formula  space group  theory  result
BaK2S2  P-3m1  PBEsol  lattice constant a 4.806 Å; lattice constant c 7.919 Å; density 2.932 g/cm³; mean distance to the nearest neighbour 3.075 Å; shortest distance from S to its first shell of neighbours 3.031 Å; longest distance from S to its first shell of neighbours 3.313 Å
Ga2AlSbAs2  P3m1  PBEsol  bulk modulus 63 GPa